Simulation summary

Mg$_{2}$Zn$_{4}$Se$_{2}$S$_{3}$Te (Cm, no. 8) was studied in r²SCAN, where its density equals 4.148 g/cm³, its mean distance to the nearest neighbour equals 2.413 Å, its lattice constant a equals 20.95 Å, its lattice constant b equals 4.033 Å, its lattice constant c equals 6.949 Å and its β of the conventional cell equals 109.4 °.